DFT results

A 2D sheet of ordered ZrSnSe2.5S1.5 was studied in RPBE (remark: doubtful: it includes the strain energy of another functional's geometry), where its energy of mixing from ZrSnS4 and ZrSnSe4 as such sheets equals -3.520 meV/atom.